1. monoclinic BiSb3Se4Te2 (space group Cm, No. 8), S_{Se} (site 2 of 4), on 1 of 12 sublattice sites: r2SCAN+D3(BJ) substitution energy 0.05 eV
2. rhombohedral Ge2Si7C(11-20) slab (space group R3m, No. 160), thickness t = 5.6 Å: HSE calculated band gap 0.00 eV
3. rhombohedral CrZrCN(11-20) slab (space group R3m, No. 160), thickness t = 9.4 Å: r²SCAN (remark: not the ground state; doubtful) near-Fermi-level density of states (DOS, window half-width ≈ 0.2 eV) 0.363 states/eV per atom, spin polarization near the Fermi level 8.58 %, largest local spin magnetic moment μ_spin 2.457 Bohr magnetons
4. tetragonal TiAl3N4(100) slab (space group I4/mmm, No. 139), thickness t = 6.2 Å: r²SCAN workfunction 1.96 eV
5. tetragonal Sc2Rh5B2Ge (space group P4/mbm, No. 127), Ta_{Sc}, on 1 of 8 sublattice sites: r2SCAN+SOC near-Fermi-level density of states (DOS, window half-width ≈ 0.4 eV) 0.295 states/eV per atom
6. tetragonal Sc5IrPt4 (space group P4/mmm, No. 123), neutral V_{Pt} (14-fold site), 40-site supercell: GGA-PBEsol near-Fermi-level density of states (DOS, window half-width ≈ 0.4 eV) 0.650 states/eV per atom
7. tetragonal MgLaPd2Zn (space group I-4m2, No. 119), neutral Mg_{Zn}, 25-atom supercell, referenced to the pure elements: r2SCAN+SOC (remark: doubtful: it includes the strain energy of another functional's geometry) defect formation enthalpy ΔH_f 0.09 eV
8. monoclinic CsHgFCl2(010) slab (space group P2_1/m, No. 11), thickness t = 11.2 Å: SevenNet-l3i5 (machine-learned potential) specific surface energy 0.09 J/m^2
9. monoclinic AuCuF6(010) slab (space group P2_1/c, No. 14), thickness t = 5.5 Å: HSE calculated band gap 1.71 eV
10. monoclinic ordered Na0.5Li0.5N3 (space group P2/m, No. 10): r²SCAN hole eff. mass (directional harmonic avg.) 2.010 m₀, enthalpy of mixing ΔH_mix from the C2/m end members LiN3 and NaN3 13.68 meV/atom
11. tetragonal PdNiSn4(101) slab (space group P4/mmm, No. 123), thickness t = 11.0 Å: HSE workfunction 4.32 eV
12. triclinic Ti5Ni4P4 (space group P-1, No. 2), neutral Ni_{P}, 26-atom supercell, referenced to the pure elements: HSE (remark: doubtful: it includes the strain energy of another functional's geometry) defect formation enthalpy ΔH_f 3.31 eV
13. rhombohedral KYIn2I6 (space group R3, No. 146), S_{I} (2-fold site), on 1 of 18 sublattice sites: GGA-PBEsol total magnetization of the cell 0.997 Bohr magnetons, largest local spin magnetic moment μ_spin 0.215 Bohr magnetons
14. monoclinic BiGaO3 (space group Cm, No. 8): HSE hole eff. mass (directional harmonic avg.) 0.961 m₀
15. trigonal LuIn5C3At6 (space group P31m, No. 157): r2SCAN+D3(BJ) calculated band gap 0.00 eV
16. tetragonal Co2PdNi2(110) slab (space group I4/mmm, No. 139), thickness t = 7.2 Å: GGA-PBEsol calculated band gap 0.00 eV
17. hexagonal VNi3 (space group P6_3/mmc, No. 194): r²SCAN lattice parameter along the a axis 4.938 Å, length of lattice vector c 4.116 Å, ρ_calc 8.674 g/cm^3, average distance from each atom to its closest neighbor 2.464 Å, minimum interatomic distance 2.462 Å
18. tetragonal Ba2CaNBi (space group P4/mmm, No. 123): r²SCAN cell volume per atom 30.8 Å^3/atom
19. tetragonal ScHfCu(110) slab (space group I4mm, No. 107), thickness t = 11.1 Å: r²SCAN workfunction 3.39 eV
20. tetragonal RaPo3 (space group P4/mbm, No. 127): HSE cell volume per atom 39.5 Å^3/atom
21. rhombohedral NiAgCu2(11-20) slab (space group R3m, No. 160), thickness t = 7.9 Å: HISS calculated band gap 0.00 eV
22. orthorhombic CaIrAu (space group Imma, No. 74): vdW-DF-cx cell volume per atom 19.1 Å^3/atom
23. trigonal Ta4Nb2C3 (space group P31m, No. 157), neutral Ta_{Nb}, 27-atom supercell, referenced to the pure elements: GGA-PBEsol defect formation enthalpy ΔH_f -0.16 eV
24. kesterite Cu2ZnSnS4, Lu_{Sn}, on 1 of 4 sublattice sites: r²SCAN lattice parameter along the a axis 5.403 Å, length of lattice vector c 10.93 Å, mean dopant–neighbour distance over the 4 closest atoms 2.531 Å, atomic volume change ΔΩ/Ω_0 0.633 %